Simulation summary

DD-RSH-CAM predicts that Cd on C's site in Si2CN4 (Aea2) has a distance from the Cd atom to its nearest neighbour, N (charge +4) of 2.23 Å, a displacement of the Cd atom from the lattice site (charge +4) of 2.76 Å, a distance from the Cd atom to its nearest neighbour, N (charge +3) of 2.28 Å, a displacement of the Cd atom from the lattice site (charge +3) of 2.49 Å, a distance from the Cd atom to its nearest neighbour, N (charge +2) of 2.31 Å and a displacement of the Cd atom from the lattice site (charge +2) of 1.81 Å.